formula  symmetry  system  functional  electronic density of states near the Fermi level (within about 0.4 eV) [states/eV per atom]
Al$_3$ZnAu$_4$Sr$_2$  No. 115  silver substituting for gold (Ag$_{Au}$) (site 2 of 3), 5% Ag-doped  MGGAC  0.466